First-principles data

- TeSe3 (Fmmm): LAK calculated energy band gap 0.00 eV
- Y3GaC (Pm-3m): SCAN calculated energy band gap 0.00 eV
- PbSnSSe (R3m): r²SCANh (remark: doubtful: the step to a band edge, which was taken from another method's bands, may not hold here) calculated energy band gap 0.00 eV
- WS2 (P63/mmc): PBE calculated energy band gap 0.89 eV; vs measured: band gap = 1.35 eV (indirect)
- Ag2ZnSiSe4 (I-4), +1% uniaxial strain along [100]: PBE0@PBE calculated energy band gap 2.42 eV
- Au2AsPO8 (C2): r2SCAN calculated energy band gap 2.06 eV
- Cd3Ga2O6 (R3m), [11-20] axis strained uniaxially by -1.5%: PBE calculated energy band gap 0.00 eV
- ordered ZnS0.5Te0.5 (R3m), (0001) in-plane biaxial strain of +1.6%, no out-of-plane cell relaxation: HSE06@PBE calculated energy band gap 1.12 eV; vs measured: unstrained ZnS0.5Te0.5 (alloy): band gap = 2.36 eV
- zinc-blende ZnS (F-43m), -2% isotropic strain within the (111) plane: HSE06 calculated energy band gap 2.97 eV; vs measured: unstrained ZnS (zincblende, F-43m): band gap = 3.54 eV (300 K, direct)
- BN (Fmm2), +2.4% isotropic strain within the (010) plane: rev-vdW-DF2 calculated energy band gap 3.22 eV; vs measured: unstrained BN (hexagonal, P63/mmc): band gap = 6.4 eV (approximate)
- BeIBr (Ima2): HSE06@PBE calculated energy band gap 5.50 eV
- Cu2O (Pn-3m): PBE calculated energy band gap 0.51 eV; vs measured: band gap = 2.17 eV (0 K)